First-principles data

GGA-PBEsol predicts that a single Cr adatom at an A step (with a square microfacet) of Pd(111) (remark: the same calculation in r2SCAN+rVV10 missed its lab check on barriers) has an energy barrier for adatom hops across the upper terrace of 0.077 eV, a diffusion barrier for hopping along the lower step edge of 0.540 eV, a barrier for adatom descent by rolling over the step edge, from the upper-edge site of 0.620 eV, a step-edge (Ehrlich–Schwoebel) barrier for interlayer hopping, descent saddle minus terrace saddle of 0.597 eV, an exchange barrier for interlayer transport down the step, measured from the upper-edge site of 0.156 eV and an Ehrlich-Schwoebel (ES) barrier, exchange mechanism, as descent saddle minus terrace saddle of 0.133 eV.
RPBE gives a single Rh adatom at a B step (with a triangular microfacet) of Pt(111) (remark: the same calculation in r2SCAN+rVV10 missed its lab check on barriers; functionals disagree on its spin) an energy barrier for adatom hops across the upper terrace of 0.239 eV, a diffusion barrier for hopping along the lower step edge of 0.419 eV, a barrier for adatom descent by rolling over the step edge, from the upper-edge site of 0.616 eV, a step-edge (Ehrlich–Schwoebel) barrier for interlayer hopping, descent saddle minus terrace saddle of 0.211 eV, an exchange barrier for interlayer transport down the step, measured from the upper-edge site of 0.566 eV and an Ehrlich-Schwoebel (ES) barrier, exchange mechanism, as descent saddle minus terrace saddle of 0.161 eV.
GGA-PBEsol predicts that a single Ni adatom at an A step (with a square microfacet) of Ag(111) (remark: the same calculation in r2SCAN+rVV10 missed its lab check on barriers; functionals disagree on its spin) has an energy barrier for adatom hops across the upper terrace of 0.083 eV, a diffusion barrier for hopping along the lower step edge of 0.558 eV, a barrier for adatom descent by rolling over the step edge, from the upper-edge site of 0.729 eV, a step-edge (Ehrlich–Schwoebel) barrier for interlayer hopping, descent saddle minus terrace saddle of 0.634 eV, an exchange barrier for interlayer transport down the step, measured from the upper-edge site of 0.207 eV and an Ehrlich-Schwoebel (ES) barrier, exchange mechanism, as descent saddle minus terrace saddle of 0.112 eV.
GGA-PBEsol gives a lone Sn adatom at a step of Nb(110) whose edge runs along a close-packed row (remark: the same calculation in r2SCAN+rVV10 missed its lab check on barriers) an energy barrier for adatom hops across the upper terrace of 0.240 eV, a diffusion barrier for hopping along the lower step edge of 0.410 eV, a barrier for adatom descent by rolling over the step edge, from the upper-edge site of 0.944 eV, a step-edge (Ehrlich–Schwoebel) barrier for interlayer hopping, descent saddle minus terrace saddle of 0.663 eV, an exchange barrier for interlayer transport down the step, measured from the upper-edge site of 0.528 eV and an Ehrlich-Schwoebel (ES) barrier, exchange mechanism, as descent saddle minus terrace saddle of 0.247 eV.
RPBE gives a single Au adatom at an A step (with a square microfacet) of Rh(111) (remark: the same calculation in r2SCAN+rVV10 missed its lab check on barriers) an energy barrier for adatom hops across the upper terrace of 0.106 eV, a diffusion barrier for hopping along the lower step edge of 0.333 eV, a barrier for adatom descent by rolling over the step edge, from the upper-edge site of 0.166 eV, a step-edge (Ehrlich–Schwoebel) barrier for interlayer hopping, descent saddle minus terrace saddle of 0.042 eV, an exchange barrier for interlayer transport down the step, measured from the upper-edge site of 0.824 eV and an Ehrlich-Schwoebel (ES) barrier, exchange mechanism, as descent saddle minus terrace saddle of 0.700 eV.
r²SCAN+rVV10 predicts that a single Ni adatom at an A step (with a square microfacet) of Ti(0001) (remark: this method missed its lab check on barriers) has an energy barrier for adatom hops across the upper terrace of 0.109 eV, a diffusion barrier for hopping along the lower step edge of 0.482 eV, a barrier for adatom descent by rolling over the step edge, from the upper-edge site of 1.168 eV, a step-edge (Ehrlich–Schwoebel) barrier for interlayer hopping, descent saddle minus terrace saddle of 1.031 eV, an exchange barrier for interlayer transport down the step, measured from the upper-edge site of 0.247 eV and an Ehrlich-Schwoebel (ES) barrier, exchange mechanism, as descent saddle minus terrace saddle of 0.110 eV.
RPBE predicts that a single Mo adatom at an A step (with a square microfacet) of Os(0001) (remark: the same calculation in r2SCAN+rVV10 missed its lab check on barriers) has an energy barrier for adatom hops across the upper terrace of 0.643 eV, a diffusion barrier for hopping along the lower step edge of 1.376 eV, a barrier for adatom descent by rolling over the step edge, from the upper-edge site of 1.018 eV, a step-edge (Ehrlich–Schwoebel) barrier for interlayer hopping, descent saddle minus terrace saddle of 0.378 eV, an exchange barrier for interlayer transport down the step, measured from the upper-edge site of 0.995 eV and an Ehrlich-Schwoebel (ES) barrier, exchange mechanism, as descent saddle minus terrace saddle of 0.354 eV.
RPBE predicts that a single Au adatom at an A step (with a square microfacet) of Ir(111) (remark: the same calculation in r2SCAN+rVV10 missed its lab check on barriers) has an energy barrier for adatom hops across the upper terrace of 0.140 eV, a diffusion barrier for hopping along the lower step edge of 0.423 eV, a barrier for adatom descent by rolling over the step edge, from the upper-edge site of 0.024 eV and a step-edge (Ehrlich–Schwoebel) barrier for interlayer hopping, descent saddle minus terrace saddle of -0.257 eV.
r²SCAN+rVV10 predicts that a single In adatom at a close-packed step of fcc Co(100) (remark: this method missed its lab check on barriers; the program warned about an electronic state) has an energy barrier for adatom hops across the upper terrace of 0.285 eV, a barrier for adatom descent by rolling over the step edge, from the upper-edge site of 0.361 eV, a step-edge (Ehrlich–Schwoebel) barrier for interlayer hopping, descent saddle minus terrace saddle of 0.172 eV, an exchange barrier for interlayer transport down the step, measured from the upper-edge site of 0.765 eV and an Ehrlich-Schwoebel (ES) barrier, exchange mechanism, as descent saddle minus terrace saddle of 0.576 eV.
RPBE predicts that a single Sb adatom at a close-packed step of Cu(100) (remark: the same calculation in r2SCAN+rVV10 missed its lab check on barriers) has an energy barrier for adatom hops across the upper terrace of 0.636 eV, a diffusion barrier for hopping along the lower step edge of 0.268 eV, a barrier for adatom descent by rolling over the step edge, from the upper-edge site of 1.053 eV, a step-edge (Ehrlich–Schwoebel) barrier for interlayer hopping, descent saddle minus terrace saddle of 0.359 eV, an exchange barrier for interlayer transport down the step, measured from the upper-edge site of 0.530 eV and an Ehrlich-Schwoebel (ES) barrier, exchange mechanism, as descent saddle minus terrace saddle of -0.164 eV.
r²SCAN+rVV10 gives a single Fe adatom at a close-packed step of Mo(110) (remark: this method missed its lab check on barriers; the slab's magnetism may be an artefact) an energy barrier for adatom hops across the upper terrace of 0.417 eV, a diffusion barrier for hopping along the lower step edge of 0.513 eV, a barrier for adatom descent by rolling over the step edge, from the upper-edge site of 0.994 eV, a step-edge (Ehrlich–Schwoebel) barrier for interlayer hopping, descent saddle minus terrace saddle of 0.840 eV, an exchange barrier for interlayer transport down the step, measured from the upper-edge site of 0.950 eV and an Ehrlich-Schwoebel (ES) barrier, exchange mechanism, as descent saddle minus terrace saddle of 0.796 eV.
r²SCAN+rVV10 gives a single In adatom at an A step (with a square microfacet) of Ni(111) (remark: this method missed its lab check on barriers) an energy barrier for adatom hops across the upper terrace of 0.067 eV, a diffusion barrier for hopping along the lower step edge of 0.198 eV, a barrier for adatom descent by rolling over the step edge, from the upper-edge site of 0.258 eV, a step-edge (Ehrlich–Schwoebel) barrier for interlayer hopping, descent saddle minus terrace saddle of 0.305 eV, an exchange barrier for interlayer transport down the step, measured from the upper-edge site of 0.701 eV and an Ehrlich-Schwoebel (ES) barrier, exchange mechanism, as descent saddle minus terrace saddle of 0.748 eV.
r²SCAN+rVV10 gives a single In adatom at an A step (with a square microfacet) of Au(111) (remark: this method missed its lab check on barriers) an energy barrier for adatom hops across the upper terrace of 0.073 eV, a diffusion barrier for hopping along the lower step edge of 0.275 eV, a barrier for adatom descent by rolling over the step edge, from the upper-edge site of 0.121 eV, a step-edge (Ehrlich–Schwoebel) barrier for interlayer hopping, descent saddle minus terrace saddle of 0.038 eV, an exchange barrier for interlayer transport down the step, measured from the upper-edge site of 0.101 eV and an Ehrlich-Schwoebel (ES) barrier, exchange mechanism, as descent saddle minus terrace saddle of 0.018 eV.
r²SCAN+rVV10 gives a single Ru adatom at an A step (with a square microfacet) of Hf(0001) (remark: this method missed its lab check on barriers; the slab's magnetism may be an artefact) an energy barrier for adatom hops across the upper terrace of 0.287 eV, a diffusion barrier for hopping along the lower step edge of 0.969 eV, a barrier for adatom descent by rolling over the step edge, from the upper-edge site of 0.587 eV, a step-edge (Ehrlich–Schwoebel) barrier for interlayer hopping, descent saddle minus terrace saddle of -0.028 eV, an exchange barrier for interlayer transport down the step, measured from the upper-edge site of 0.522 eV and an Ehrlich-Schwoebel (ES) barrier, exchange mechanism, as descent saddle minus terrace saddle of -0.093 eV.
RPBE gives a lone Ni adatom at a step of W(110) whose edge runs along a close-packed row (remark: the same calculation in r2SCAN+rVV10 missed its lab check on barriers) an energy barrier for adatom hops across the upper terrace of 0.464 eV, a diffusion barrier for hopping along the lower step edge of 0.468 eV, a barrier for adatom descent by rolling over the step edge, from the upper-edge site of 0.702 eV and a step-edge (Ehrlich–Schwoebel) barrier for interlayer hopping, descent saddle minus terrace saddle of 0.389 eV.
RPBE gives Bi/Zn(0001) (single adatom, B step, triangular microfacet) (remark: the same calculation in r2SCAN+rVV10 missed its lab check on barriers; the adatom is metastable, as it's lower once it enters or rearranges the surface) an energy barrier for adatom hops across the upper terrace of 0.055 eV, a diffusion barrier for hopping along the lower step edge of 0.336 eV, a barrier for adatom descent by rolling over the step edge, from the upper-edge site of 0.570 eV and a step-edge (Ehrlich–Schwoebel) barrier for interlayer hopping, descent saddle minus terrace saddle of -0.049 eV.